Calculated properties

cubic O₃Y₂ (Ia-3, cubic), fluorine-zirconium pair (F_{O}–Zr_{Y}), charge 0, on the Y site with 6 O at 2.25 to 2.33 Å, atom: Zr with 5 O at 2.07 to 2.41 Å, part of the defect by HSE06 ΔSCF on r2SCAN geometries (remark: such values missed their lab check, which had only other elements) → Zr 3d binding energy minus that of zirconium substituting for yttrium in charge state +1 -2.26 eV
amorphous SiO₂ capped with amorphous Hf₀.₅Zr₀.₅O₂, Zr atom (bonded to 5 O at 1.94 to 2.16 Å; 2.0 Å from the defect's centre; 1.3 Å into the amorphous Hf0.5Zr0.5O2 from the interface) at an O vacancy (charge +2; 0.3 Å into the amorphous Hf0.5Zr0.5O2 from the interface) in a stack by PBEsol ΔSCF on HSE06 geometries (remark: atoms' shifts narrowly missed their lab check; one small model of the interface; includes a wider rearrangement of the stack; atoms move off their sites) → Zr 3d binding energy shift relative to the average inside the defect-free amorphous Hf₀.₅Zr₀.₅O₂ 0.83 eV, ΔE_init(Zr 3d) relative to the mean binding energy inside defect-free a-Hf₀.₅Zr₀.₅O₂ 0.71 eV, final-state term in ΔEB(Zr 3d), taking the interior mean of the defect-free amorphous Hf₀.₅Zr₀.₅O₂ as zero 0.12 eV